Computed values

Compound & Symmetry & System & Functional & Remark & Result \\
\hline
Au5Zn & No. 189 & - & TM & - & density of states within about 0.2 eV of the Fermi level 0.281 states/eV per atom \\
MnFe4Co4Ni & No. 99 & +3% [110] uniaxial strain & GAM & - & density of states within about 0.2 eV of the Fermi level 1.006 states/eV per atom; spin polarisation near the Fermi level -64.99 %; largest spin moment on one atom 3.115 μB \\
CoNi2Al3 & No. 164 & - & hybrid DFT (HSE06) & - & density of states within about 0.2 eV of the Fermi level 0.493 states/eV per atom; elastic constant C11 300.4 GPa; elastic constant C12 145.3 GPa; elastic constant C13 94.72 GPa; elastic constant C33 350.9 GPa; elastic constant C44 2.34 GPa \\
Cr4WC4N & No. 166 & - & DFT-LDA & - & density of states within about 0.2 eV of the Fermi level 0.898 states/eV per atom; spin polarisation near the Fermi level 36.45 %; largest spin moment on one atom 1.780 μB \\
MoSnPtS6 & P3m1 & - & SCAN & - & density of states within about 0.2 eV of the Fermi level 0.168 states/eV per atom \\
Ti2MnPt2CuIn2 & P-4m2 & - & HSEsol & doubtful: the cell isn't fully relaxed & density of states within about 0.2 eV of the Fermi level 0.359 states/eV per atom; spin polarisation near the Fermi level -52.91 %; largest spin moment on one atom 4.237 μB \\
Sr2Pd4As3Pb & P-4m2 & -2.25% biaxial strain in the (110) plane, other dimensions held & DFT (r2SCAN) & - & density of states within about 0.2 eV of the Fermi level 0.511 states/eV per atom; mean in-plane stress, positive in tension -5.133 GPa \\
Rh2CoPtAl4 & No. 166 & +2% biaxial (0001) strain at constant perpendicular cell length & DFT-LDA & - & density of states within about 0.2 eV of the Fermi level 0.602 states/eV per atom; spin polarisation near the Fermi level 9.91 %; largest spin moment on one atom 0.514 μB \\